First-principles data

| compound | symmetry | case | theory | remark | result |
|---|---|---|---|---|---|
| Fe2CoPd3 | P4/mmm | (110) surface, 3.7 Å film | HSE06 hybrid DFT | - | theoretical energy gap 0.00 eV |
| Zr6RuTe2 | No. 157 | bromine substitutional on tellurium, site fraction 1/6 | r2SCAN+D3(BJ)-ATM | - | D(E) averaged from about 0.4 eV below to about 0.4 eV above E_F 0.735 states/eV per atom |
| B2 rhodium aluminide | - | - | r2SCAN+rVV10+SOC | - | D(E) averaged from about 0.4 eV below to about 0.4 eV above E_F 0.295 states/eV per atom |
| VFeMnGeN | No. 69 | - | r2SCAN meta-GGA | - | magnetic moment 0.95 μB per atom |
| BeZnGe2As4 | I-42m | (100) surface, 5.5 Å film | r2SCAN meta-GGA | - | E_surf 0.96 J/m^2 |
| BaCaBiBr | No. 166 | neutral calcium antisite on the bismuth site, supercell size: 32 atoms, reference: pure elements | MACE-MPA-0 (machine-learned potential) | - | defect formation energy 4.48 eV |
| CsNa2Bi(0001) surface | No. 164 | t_film = 11.4 Å | DFT-LDA | - | EA 1.81 eV |
| alpha-cristobalite aluminum phosphate | - | silicon substitutional on aluminum, site fraction 1/4 | GGA-PBEsol | - | substitution energy E_sub 4.52 eV |
| SrCaMg4O6 | No. 12 | - | SevenNet-l3i5 (machine-learned potential) | - | B_0 112 GPa |
| YRhGe(110) surface | No. 62 | t_film = 7.2 Å | HISS | - | theoretical energy gap 0.00 eV |
| Ti3Bi | No. 140 | - | r2SCAN+D3(BJ)+SOC | - | D(E) averaged from about 0.4 eV below to about 0.4 eV above E_F 1.000 states/eV per atom |
| Ni6In2N | P4/mmm | - | r2SCAN+rVV10 | - | D(E) averaged from about 0.4 eV below to about 0.4 eV above E_F 0.709 states/eV per atom |
| CdPtSi | No. 62 | - | GGA-PBEsol | - | average volume per atom 16.5 Å³ per atom |
| Rh4CuAl3 | No. 47 | cobalt substitutional on rhodium (next to 8 Al and 6 Rh), site fraction 1/16 | BEEF-vdW | doubtful: it includes the strain energy of another functional's geometry | substitution energy E_sub 1.16 eV |
| Y8ON3 | C222 | - | r2SCAN meta-GGA | - | average volume per atom 20.7 Å³ per atom |
| ScZr3S | Pm-3m | - | MACE-MPA-0 (machine-learned potential) | - | average volume per atom 23.5 Å³ per atom |
| Ag2HgSiSe2Te2 | No. 5 | neutral interstitial copper atom, supercell size: 32 atoms, reference: pure elements | r2SCAN meta-GGA | doubtful | defect formation energy 1.06 eV |
| Nb2MoReSe8 | No. 25 | - | r2SCAN+rVV10 | - | D(E) averaged from about 0.4 eV below to about 0.4 eV above E_F 0.464 states/eV per atom |
| Pt2Co3Ru3Al8 | No. 139 | - | PBEsol+DMFT | - | maximum PM-phase persistent d-shell moment 0.068 μB; maximum equal-time d-shell moment 1.344 μB; QP mass enhancement 1.158 |
| Sc4PtAu2Zn | No. 166 | nickel substitutional on platinum, site fraction 1/4 | r2SCAN meta-GGA | - | substitution energy E_sub 1.94 eV |
| RhCo2NiAl4(10-10) surface | No. 166 | t_film = 4.7 Å | GGA-PBEsol | doubtful | work function Φ 4.63 eV |
| Pt2SnBi(11-20) surface | No. 187 | t_film = 8.5 Å | optB86b-vdW | doubtful: it includes the strain energy of another functional's geometry | E_surf 1.01 J/m^2 |
| LaTlSeTe(11-20) surface | No. 160 | t_film = 8.9 Å | HSE06 hybrid DFT | - | ionization potential 4.85 eV |
| Nb2VSi2 | No. 127 | neutral interstitial carbon atom, supercell size: 30 atoms, reference: pure elements | GGA-PBEsol | - | defect formation energy -0.12 eV |
| Ga4NP2As(11-20) surface | No. 156 | t_film = 5.6 Å | r2SCAN meta-GGA | - | EA 4.31 eV |
| neodymium nitride(110) surface | No. 225 | t_film = 3.5 Å | HSE06 hybrid DFT | doubtful | theoretical energy gap 1.16 eV |
| Ag3VS3Se | No. 160 | neutral vanadium interstitial, supercell size: 32 atoms, reference: pure elements | SevenNet-0 (machine-learned potential) | - | defect formation energy 0.51 eV |
| MgTi5 | P-6m2 | (11-20) surface, 4.4 Å film | r2SCAN meta-GGA | - | average nearest-neighbour interatomic distance 2.744 Å; vertical distance between the film's topmost and bottommost nuclei 3.402 Å; smallest interatomic separation 2.657 Å |
| InGa3AlP5(100) surface | No. 44 | t_film = 5.9 Å | HSE06 hybrid DFT | - | EA 4.87 eV |
| In5Ga3P4As4 | Cm | - | LAK | doubtful: it includes the strain energy of another functional's geometry | mixing enthalpy with respect to Pmc21 In2PAs and Pmc21 Ga2PAs 27.24 meV atom⁻¹ |
| silver tetrabromomercurate | No. 121 | chlorine substitutional on bromine, site fraction 1/20 | GFN1-xTB (tight binding) | - | theoretical widest DOS gap near the Fermi level E_F 3.100 eV; theoretical energy of the lowest unoccupied state relative to the highest occupied state 3.100 eV |
| BaPb4Se5(010) surface | No. 71 | t_film = 9.3 Å | r2SCAN meta-GGA | - | E_surf 0.29 J/m^2 |